1. MnTi2O5 [Cmcm]: r2SCAN+U B0 179 GPa
2. BaSrMg2Zn2P4 [P21/m, #11]: r2SCAN+rVV10 B0 64 GPa